DFT results

Crystal & Symmetry & System & Method & Remark & Result & expt. \\
\hline
As2 Te1 Zn1 & #160 & -0.5% biaxial strain parallel to (0001) & r²SCAN+D4 & - & hole effective mass mh* harmonically averaged over directions 0.252 m_e; elastic strain energy 0.493 meV atom⁻¹; mean in-plane stress σ∥ (positive = tensile) -0.588 GPa & - \\
F1 H5 Rb2 Si1 & #107 & - & LDA & - & hole effective mass mh* harmonically averaged over directions 1.175 m_e & - \\
B1 Cr1 O4 & #82 & - & r2SCAN & doubtful & hole effective mass mh* harmonically averaged over directions 4.243 m_e & - \\
ZrTiPd2Si2 & P-4m2 & - & WC & - & hole effective mass mh* harmonically averaged over directions 0.759 m_e & - \\
F4 La1 Li1 & #123 & - & r2SCAN & doubtful & hole effective mass mh* harmonically averaged over directions 2.731 m_e & - \\
LaYO3 & R-3 & -0.75% biaxial strain in the (11-20) plane & r2SCAN & doubtful & hole effective mass mh* harmonically averaged over directions 1.473 m_e & - \\
Al1 Mg2 O8 Sc3 & #166 & - & PBEsol & doubtful & hole effective mass mh* harmonically averaged over directions 1.125 m_e & - \\
cadmium aluminate & #160 & - & PBEsol & - & hole effective mass mh* harmonically averaged over directions 4.658 m_e & - \\
delafossite silver gallium oxide & #166 & +1.6% strain applied along the [0001] axis & LAK & - & hole effective mass mh* harmonically averaged over directions 0.904 m_e; elastic strain energy 3.683 meV atom⁻¹; stress along the uniaxial loading direction (positive for tension) 6.019 GPa & - \\
ilmenite-type zinc metasilicate & - & - & SG4 & - & hole effective mass mh* harmonically averaged over directions 2.153 m_e & - \\
Cu1 Hf1 Li1 S4 Zn1 & #16 & +1% strain applied along the [010] axis & PBEsol & - & hole effective mass mh* harmonically averaged over directions 1.286 m_e; elastic strain energy 0.200 meV atom⁻¹; stress along the uniaxial loading direction (positive for tension) 0.339 GPa & - \\
Ge1 N8 Si4 Sn1 & #6 & - & r2SCAN & - & hole effective mass mh* harmonically averaged over directions 1.389 m_e & - \\
Ba1 Te3 Ti1 & #156 & - & LAK & - & hole effective mass mh* harmonically averaged over directions 0.844 m_e & - \\
Ag1 Cu1 O4 Y2 & #187 & - & PBEsol & doubtful & hole effective mass mh* harmonically averaged over directions 4.637 m_e & - \\
Ag2ZnGa2S5 & Cm & - & r2SCAN & - & hole effective mass mh* harmonically averaged over directions 0.834 m_e & - \\
Cd1 H2 & #60 & - & WC & - & hole effective mass mh* harmonically averaged over directions 0.394 m_e & - \\
Bi1 I6 In1 Na2 & #146 & - & r2SCAN & - & hole effective mass mh* harmonically averaged over directions 0.465 m_e & - \\
chalcopyrite zinc silicon phosphide & - & +1.6% biaxial strain in (001), no Poisson relaxation & mBJ & - & hole effective mass mh* harmonically averaged over directions 0.377 m_e & unstrained ZnSiP2 (I-42d): hole mass = 0.4 m_e (300 K, Hall effect) \\
WMoO6 & R3m & - & r2SCAN & doubtful & hole effective mass mh* harmonically averaged over directions 1.678 m_e & - \\
Cl1 F3 Ge1 & #36 & pressure: 3 GPa & rVV10 & doubtful & hole effective mass mh* harmonically averaged over directions 2.374 m_e & - \\
BaAlGeH & P3m1 & +1% uniaxial strain along [0001] & PBEsol & - & hole effective mass mh* harmonically averaged over directions 0.583 m_e; elastic strain energy 0.275 meV atom⁻¹; stress along the uniaxial loading direction (positive for tension) 0.536 GPa & - \\
Ag1 Li3 Sc4 Se8 & #164 & - & LDA & - & hole effective mass mh* harmonically averaged over directions 0.270 m_e & - \\
O8 Si2 Sn1 Zr1 & #82 & +3% biaxial strain in (001), no Poisson relaxation & LDA & doubtful & hole effective mass mh* harmonically averaged over directions 1.539 m_e & - \\
cubic perovskite thallium manganese fluoride & - & -1% strain applied along the [001] axis & mBJ & doubtful & hole effective mass mh* harmonically averaged over directions 4.839 m_e & - \\